Calculated properties

According to N12, RbNaZnO2 (I4mm, No. 107) has a lowest zone-center optical phonon frequency (negative if imaginary) of -114.1 cm⁻¹.
According to PBEsol, PdNiAuIn (Pmmm, No. 47) (-2% biaxial strain in the (001) plane) has a lowest zone-center optical phonon frequency (negative if imaginary) of 91.53 cm⁻¹.
At the PBEsol level, AsTe2 (C2/m, No. 12) (+3% shear strain between [001] and [010]) shows a lowest zone-center optical phonon frequency (negative if imaginary) of 43.56 cm⁻¹.
At the HSE06 level, Sr2CdO3 (Imm2, No. 44) (+2.4% biaxial strain in the (001) plane) shows a lowest zone-center optical phonon frequency (negative if imaginary) of -50.97 cm⁻¹.
At the PBEsol level, SrLiCu2 (R-3m, No. 166) shows a lowest zone-center optical phonon frequency (negative if imaginary) of 76.30 cm⁻¹, a phonon-limited basal-plane resistivity at room temperature of 9.382 uOhm cm, a ρ_c (phonon-limited, 300 K) of 14.77 uOhm cm, an EPC constant λ of 0.191 and an electronic MFP λ_e (T = 300 K) of 16.99 nm.
According to SevenNet-l3i5+D3(BJ) (machine-learned potential), dehydroxylated pyrophyllite (Al2Si4O11) has a lowest zone-center optical phonon frequency (negative if imaginary) of 63.21 cm⁻¹.
At the HSE06 level, Ga2Al2P3Sb (C2, No. 5) (at 1.5 GPa) shows a lowest zone-center optical phonon frequency (negative if imaginary) of 95.12 cm⁻¹.
According to PBEsol, In4P2AsSb (P3m1, No. 156) (-2% biaxial strain in the (0001) plane) has a lowest zone-center optical phonon frequency (negative if imaginary) of 27.46 cm⁻¹.
According to HSE06, NaMgBiO4 (I-4, No. 82) (at 20 GPa) has a lowest zone-center optical phonon frequency (negative if imaginary) of 89.76 cm⁻¹.
At the r²SCAN+D3(BJ) level, C5N4 (R3c, No. 161) (at 2 GPa) shows a lowest zone-center optical phonon frequency (negative if imaginary) of 76.09 cm⁻¹.
At the r²SCAN level, Y6C3Se2S (C2/m, No. 12) (at 1.5 GPa) shows a lowest zone-center optical phonon frequency (negative if imaginary) of 125.9 cm⁻¹.
According to HSE06, GaAl2As2Sb (Pm, No. 6) has a lowest zone-center optical phonon frequency (negative if imaginary) of 49.50 cm⁻¹.
According to LDA, CuCd2GaS4 (I-4, No. 82) has a lowest zone-center optical phonon frequency (negative if imaginary) of 60.95 cm⁻¹.
At the PBEsol+D3 level, Ca2CuGa (Fm-3m) shows a lowest zone-center optical phonon frequency (negative if imaginary) of 80.71 cm⁻¹.
At the r²SCAN level, CdZn5S4Te2 (P3m1, No. 156) shows a lowest zone-center optical phonon frequency (negative if imaginary) of 30.10 cm⁻¹.
According to rVV10, H5NBr2 (Imm2, No. 44) (at 6 GPa) has a lowest zone-center optical phonon frequency (negative if imaginary) of 100.7 cm⁻¹.